DFT results

N12 gives MgCePt2P2 (P-3m1) (remark: doubtful: it relaxed to a cell whose proportions differ from the given one's by over 8%) an average DOS within approximately ±0.2 eV of the Fermi level of 2.566 states/eV per atom.
LDA gives Li2Ga2SiS6 (Cc) (remark: doubtful: it includes the strain energy of another functional's geometry) a formation enthalpy of -1.0 eV per atom.
MACE-MPA-0 (machine-learned potential) gives In5AlP5Sb (Pmm2) (+2% uniaxial strain along [100]) a mean atomic volume of 27 A^3/atom.
PBEsol predicts that Mn3AsCl2Br (Pm) (-0.5% biaxial strain in the (010) plane) has a mean atomic volume of 27 A^3/atom.
r2SCAN predicts that Co3Al2B2 (Cmmm) has an average DOS within approximately ±0.2 eV of the Fermi level of 0.619 states/eV per atom, an arithmetic mean of the Voigt and Reuss shear moduli of 106.5 GPa, a polycrystalline Young's modulus (Hill) of 272.7 GPa, a ν (Hill average) of 0.280, a longitudinal sound velocity vl (polycrystalline) of 7.468 km s⁻¹ and a polycrystalline transverse sound velocity of 4.128 km s⁻¹.
PET-OMat-S (machine-learned potential) gives Zn4Pd2GaAl (P-6m2) a compression modulus of 102 GPa.
SCAN predicts that MgAuP (P63/mmc) has a computed energy gap of 0.0 eV.
rVV10 gives MoTaS2Se2 (P-6m2) (-1.6% biaxial strain in the (0001) plane) an average DOS within approximately ±0.2 eV of the Fermi level of 0.480 states/eV per atom.